Simulation summary

Compound	Symmetry	Case	Method	Remark	Result
non-crystalline In-Ga oxide of metal composition In:Ga = 2:1	-	O atom (bonded to 1 In and 2 Ga; 2.96 Å from the defect) at an O vacancy (charge 0; the missing O was bonded to 1 In and 2 Ga; nearest metals Ga at 1.7 Å, Ga at 2.0 Å, In at 2.4 Å, In at 2.9 Å and Ga at 3.7 Å)	LAK on r2SCAN geometries	such values missed their lab check; a learned potential made the glass; it may ionize in a larger cell	¹⁷O NMR quadrupolar coupling parameter C_Q 5.25 MHz
zinc blende boron phosphide	No. 216	H-for-P substitution, charge -1, 1 unpaired electron, H relaxed off the site, no free-carrier scattering, 1e20 defects/cm³	HSE06 (partly with r2SCAN force constants) + T-matrix and Boltzmann transport	the same calculation in r2SCAN missed its lab check on dopants that give free carriers; leaves out scattering by the defect's spin or reorientation; from a small supercell, whose images affect the defect strongly	κ_lat at room temperature with the defects modeled as pure mass disorder 359 W m⁻¹ K⁻¹; lattice thermal conductivity at room temperature with defect scattering from force-constant changes only 145 W m⁻¹ K⁻¹
zb-ZnS(110) at one H₂S per top-layer Zn, with 1/3 of the H₂S dissociated into SH and H	-	reaction S-H* + SiMe3(NMe2) → S-SiMe3* + HNMe2 (first ligand exchange), 1.22 nm² cell	r2SCAN+rVV10	not checked against measurements; a more strongly bound state lies off this path; the reference surface relaxed to a lower form	adsorption energy of the reactant before it reacts (negative values mean binding) -0.44 eV
β-PbF2(111)	-	reaction Pb* + F* + SiCl4(g) → PbCl* + SiFCl3(g) at a top Pb atom (originally bonded to 7 F), 1.35 nm² cell	rev-vdW-DF2//r2SCAN+rVV10	not checked against measurements; may include a rearrangement of the surface	ligand uptake energy (negative = exothermic) -0.38 eV
Ti diffusion along the coincidence interface of Ru(0001) with Al-terminated α-Al2O3(0001)	-	matched at 3:1 surface cells, rotated by 30°, Al2O3 strained by -1.6% and -1.6%	r2SCAN meta-GGA	this method missed its lab check; an idealized interface; the cell's two interfaces act on each other across the thin layer	migration energy of the Ti–vacancy pair on Ru sites along [21̄1̄0] 2.06 eV; migration energy of the Ti–vacancy pair on Ru sites along [011̄0] 2.06 eV; activation energy for migration of the Ti interstitial or interstitialcy along [21̄1̄0] 1.49 eV; activation energy for migration of the Ti interstitial or interstitialcy along [011̄0] 1.49 eV
interstitial Si near the interface of SiO2 on Si(001) (model 3)	-	1.0 Å into the amorphous SiO2 from interface 1, bonded to 3 O at charge +2, bonded to 1 H + 3 Si at charge 0	TASK	one site in one model; shallow levels aren't counted; includes a wider rearrangement of the stack; the defect moves or rebonds away from this site	thermodynamically stable charge state across the entire band gap of Si 0.00 e
pyrrole adsorbed on bare monoclinic ZrO2(-111)	-	coverage 0.75 per nm², intact	RPBE-D3//r2SCAN+rVV10	-	E_ads (negative for stable adsorption) -1.04 eV
perovskite cell of 8 BaTiO₃ units with 1 of its barium atoms replaced by cadmium	-	stress-free, space group Amm2, pseudocubic axes a ≤ b ≤ c	DFT-LDA	not checked against measurements; functionals give different space groups; the cell is polar, so this may be a frozen ferroelectric's response; one mode may be slightly unstable; includes local shifts around the defects	point-charge polarization with formal ionic charges 24.0 μC/cm2
ditantalum nitride	No. 164	freestanding 0.49-nm-thick (0001)-oriented thin film, 3 atomic layers, both faces Ta-terminated and cut 1.26 Å above the next N layer, 300 K, current along [1-100]	r2SCAN meta-GGA	not checked against measurements	width-normalized ballistic conductance 5.98 G₀/nm; specific ballistic conductance Gb/A 0.946 ×10¹⁵ S/m²; ballistic conductance per unit area normalised by its bulk value 1.34; conductivity relative to bulk at the same constant relaxation time 1.26
reaction ZrCp2Cl2* + H* → ZrCpCl2* + CpH* on Al-terminated D023-ZrAl3(110)	-	-	rev-vdW-DF2	this method missed its lab check; a lower path, on which other bonds change too, may exist; only an estimate, as no saddle converged	activation energy relative to the separately adsorbed reactants 1.53 eV
low-density non-crystalline InGaZnO₄ (mass density 5.53 g/cm³)	-	H atom (neighbours Zn at 1.75 Å (which has 3 O), Zn at 1.77 Å (3 O); nearest O at 2.56 and 2.71 Å) at an O vacancy with one H 2.1 Å away (charge 0; as H on metal; the missing O was bonded to 2 In and 1 Zn; the metals nearest to the vacant site are In at 2.1 Å, In at 2.1 Å, Zn at 2.4 Å, Zn at 3.6 Å and Zn at 3.6 Å)	LAK on r2SCAN geometries	a learned potential made the glass; the structure isn't a minimum in HSE06; it may ionize in a larger cell; this form is never the stable one in HSE06	spin-up minus spin-down s-electron count in the atomic PAW sphere 0.017 electrons
clean Si(100)-p(2×2) with buckled dimers	-	Cl atom (bonded to Mo) of intact adsorbed MoO2Cl2, coverage 0.85 per nm²	r2SCAN ΔSCF on r2SCAN+rVV10 geometries	not checked against measurements; at best metastable, as a reacted form is lower	initial-state term of ΔEB(Cl 2p3/2) relative to Cl attached to Mo in MoO₂Cl₂ gas -0.38 eV
slab model of the monoclinic Hf₀.₅Zr₀.₅O₂ (111) surface (P21/c, free-standing, 6 cation layers)	-	Hf and Zr in alternate planes, bare, doped with 1 Ti for Hf per 49 Å² cell, dopants in the outermost cation layer	r2SCAN+rVV10	not checked against measurements	E_sol (from rutile TiO₂, releasing m-HfO₂) -0.038 eV per Ti; ΔE_vac(doped) − ΔE_vac(undoped) with ΔE_vac taken as dopant-side face minus far face 0.25 eV
HZO	No. 7	O vacancy complexed with a La-for-Hf substitution, polar orthorhombic phase, Hf and Zr in alternate (001) planes, charge 0, spin 1/2, on the O site with 2 Hf and 1 Zr at a mean 2.11 Å, about C1 symmetry, nucleus: O with 2 Hf at 2.03 to 2.24 Å and 1 Zr at 2.15 Å, 4.02 Å from the atom with the most spin	HSE06 hybrid DFT	-	oxygen-17 hyperfine interaction tensor eigenvalue closest to zero -5.48 MHz; ¹⁷O HFC principal value Aii (second largest in magnitude) -5.66 MHz; ¹⁷O HFC principal value Aii (greatest in magnitude) -11.5 MHz; core spin-polarisation contribution to A_iso(¹⁷O) 1.28 MHz
tantalum	No. 229	Y solute substituting for Ta at the 71° mixed dislocation with Burgers vector 1/2⟨111⟩, Burgers vector 1/2⟨111⟩, line along ⟨111⟩, glide plane (110), one defect per 8.5 Å of line	RPBE on PBEsol geometries	the same calculation in r2SCAN missed its lab check	defect–dislocation binding energy, positive for attraction 1.07 eV
Mn_Ni substitutional defect at the (101) twin boundary of MnP-type NiSi	-	1.98 solute atoms per nm²	PBEsol + Landauer transport	the same calculation in r2SCAN missed its lab check on pure metals' clean boundaries; a lower structure may exist; the solute hardly binds there; the solute's site lies off the boundary plane; the functionals differ widely on the added resistance; what a magnetic solute adds depends strongly on the functional; may not be converged	specific resistance, ↑ spin channel only 2.94 fΩ m²; spin-down channel area-specific resistance 4.59 fΩ m²
4H-silicon carbide	No. 186	Si vacancy complexed with a P-for-Si substitution, on the hexagonal site of Si and the quasi-cubic site of Si, net spin 3 μB at charge 0 and 2 μB at charge -1, in a metastable form at charge 0	HISS	such values missed their lab check	luminescence band width at 0 K for capture of an electron by the defect with charge 0 0.32 eV; emission FWHM at 0 K for hole capture in charge state -1 0.41 eV
monoclinic gallium oxide	-	In-for-Ga substitution complexed with a Fe-for-Ga substitution, charge +1, spin 2, on the Ga site with 6 O at a mean 2.00 Å and the Ga site with 6 O at a mean 2.00 Å, about C1 symmetry, nucleus: Ga with 6 O at 1.91 to 2.13 Å, 3.03 Å from the atom with the most spin	HSE06 hybrid DFT	the ground state is unsure; the isotropic part lacks core polarization	gallium-69 contact hyperfine constant 10.8 MHz; ⁶⁹Ga anisotropic hyperfine parameter b (A∥ = a + 2b) 1.01 MHz
the reaction HF* → F* + H* on Al-terminated Al3Ti(110) precovered with 15.0 F per nm²	-	1.4 nm² cell	harmonic transition-state theory on rev-vdW-DF2	this method missed its lab check on clean surfaces' barriers; the surface itself rearranges; the layer rearranges into a lower form than its reference; the layer has a lower arrangement that the search missed; the barrier may be too high, as the path starts above the reactants' lowest state; counts from the reactant's rearranged layer; the top may be too high, as its layer is in a higher form than the reactant's; may include a further rebuilding of the surface; a lower path, on which other bonds change too, may exist; the saddle is mainly another motion than the bond's breaking	log10(kf/s⁻¹) at 200 °C -5.6; log10(kf/s⁻¹) at 300 °C -2.6; log10(kf/s⁻¹) at 400 °C -0.6
In+Gd co-substituted rocksalt AlN (cation-site fractions: 12.5% In, 12.5% Gd)	-	stress-free, one quasi-random Al36In6Gd6N48 cell	r2SCAN+rVV10	this method missed its lab check	total energy relative to the wurtzite structure 444.5 meV per formula unit
Zn₀.₆₇Mg₀.₃₃O in the flat-layer P6_3/mmc-type hexagonal structure (planarity imposed), cation sites 2.08% occupied by Si and 2.08% vacant for charge neutrality	-	stress-free, one quasi-random Zn30Mg16SiO48 cell	r2SCAN+rVV10	-	volume per cation site 22.11 Å^3; c/a ratio 1.253
gaseous VH(OEt)3⁻	-	triplet, anion of: triethoxohydridovanadium	ωB97X-D3(BJ)	-	V partial atomic charge (Hirshfeld) 0.35 e; Hirshfeld partial charge on the terminal hydrogen bound to the central vanadium -0.20 e; Hirshfeld charge per OEt group -0.38 e; integrated spin density on the V atom (Hirshfeld partitioning) 1.86; Hirshfeld spin on the terminal H bound directly to the central V 0.01; Hirshfeld spin population on each ethoxo ligand 0.04
a Si vacancy near the interface of SiO2 on Si0.75Ge0.25(110) strained to Si	-	8.7 Å into the Si0.75Ge0.25 from interface 1, at a site bonded to 3 Ge + 1 Si, Fermi level at the VBM of Si0.75Ge0.25, against Si	HISS	one site in one model; not converged with the cell's size; not checked against measurements	ΔHf (q = +1) 3.83 eV
vacuum-separated HfO₂ (111) slab containing 5 cation planes and constructed from the cubic structure (space group Fm-3m)	-	with 2 H2O taken up on each face per 44 Å² cell	r2SCAN+rVV10	not checked against measurements; the film left that phase as it relaxed, and what it became depends on the search; sensitive to the arrangement of H	average bond length of 2-fold cation-coordinated OH at the termination with the lower vacuum level 2.12 Å; mean Bader charge on OH coordinated to 2 cations on the lower-vacuum-level side -0.68 e; average bond length of 3-fold cation-coordinated OH at the termination with the lower vacuum level 2.31 Å; mean Bader charge on OH coordinated to 3 cations on the lower-vacuum-level side -0.68 e
cleavage of the Si–O bond in the Al silicate model cluster SiF₃-OAl(OH)₂(H₂O) by aqueous HF in the presence of H₃O⁺	-	3 further explicit waters, etchant at 1 mol/L, its parts already together, associative path	ωB97M-V/SMD//B3LYP-D4	this method missed its lab check; the change with temperature is unreliable; the metal has fewer neighbors than in many solids, so may react far more easily than its film; the metal may hold too few waters; forms with a further bridge, which can be much lower, were left out	Gibbs free energy barrier at 80 °C (largest rise from the reactants or any preceding minimum) 45.7 kJ/mol; log10 of the Eyring rate constant per bond (s⁻¹) at 80 °C and 1 M preassociated etchant 6.1
In-Ga-Zn oxide (amorphous, 1:4:1 metal atomic ratio)	-	O atom (bonded to 2 Ga and 1 Zn at 1.81 to 2.03 Å), defect-free, quenched sample 3	LAK on r2SCAN geometries	such values missed their lab check; a learned potential made the glass	¹⁷O NMR quadrupolar coupling parameter C_Q 5.07 MHz
thermal ALD of Ti5Si3 on Si/Ti-terminated Ti5Si3(0001) from Ti(CH3)Cl3, then SiH3CH3	-	doses: 10 Pa for 2 s then 100 Pa for 10 s, with 5 s purges	a mean-field microkinetic model on r2SCAN+rVV10//rev-vdW-DF2 (worse than guessing on published processes)	this model missed its lab check; growth from the precursor alone may be false; the model has no sink for the precursor's carbon, so any that stays limits growth; saturation is unsure, as dense layers rebuild the surface; no growth of Ti5Si3, with solid SiC favoured; that may be false, as this functional puts deposition too far uphill	net areal density of Si atoms added per cycle at 400 °C 0.00 atoms/nm²; net areal density of Ti atoms added per cycle at 400 °C 0.00 atoms/nm²
In-Ga-Zn oxide (amorphous, 3:2:1 metal atomic ratio)	-	O atom (bonded to 2 In, 1 Ga and 1 Zn; 3.26 Å from the defect) at an O vacancy (charge 0; the missing O was bonded to 3 In and 1 Ga; nearest metals Ga at 1.6 Å, In at 2.0 Å, In at 2.6 Å, In at 2.6 Å and In at 3.6 Å)	r2SCAN meta-GGA	not checked against measurements; a learned potential made the glass; with the core hole its sign may differ	initial-state ΔBE(O 1s) vs. the O mean in the defect-free film -0.10 eV; initial-state O 1s core-level shift (CLS) from the same atom's binding energy in the pristine structure -0.23 eV
ZB GaN:Mg (Mg on 18.8% of cation sites, compensating V_N on 6.25% of N sites)	-	stress-free, one quasi-random Ga39Mg9N45 cell	HSE06 on r2SCAN+rVV10 geometries	this method missed its lab check	calculated band-gap energy (counting any defect levels) 1.6 eV
MFM capacitor at V = 0 (film: Pca21 ZrO₂ (001), both electrodes: TiN (111) with Ti termination)	-	8 cation planes thick, rock-salt TiN strained to fit the film, abrupt single-domain model, polarization counted from cubic fluorite, with 1 O removed for each outermost cation at its top interface, polarized away from the top interface, at the interface that the polarization points away from	r2SCAN+rVV10	not checked against measurements	distance between the film's outermost cation plane and the first electrode plane 2.70 Å; buckling of the first electrode layer 0.03 Å; Bader charge per unit area of the electrode half nearer the interface -0.45 e/nm²
W(CO)₆/GaN(101̄0), clean surface	-	coverage 1.01 per nm², reacted: split into WC6O5 (on Ga and N) and O (on Ga), 1 C-O bond opened	ωB97M-V//r2SCAN+rVV10	not checked against measurements; other products may be lower	reactive adsorption energy relative to the gas-phase molecule (negative = exothermic) -4.32 eV
trimethylsilylated α-cristobalite SiO₂(101) (2.4 OSiMe3/nm², 2.4 OH/nm²)	-	C atom (in a molecule with no bond to the surface; bonded to H and 2 C; one of 5 alike) of intact adsorbed aniline, coverage 0.61 per nm²	HSE06 ΔSCF on r2SCAN+rVV10 geometries	not checked against measurements; one of several forms of this termination	core-level C 1s binding-energy shift relative to C bonded to H and 2 C in gaseous aniline, a mean over 5 such atoms -0.81 eV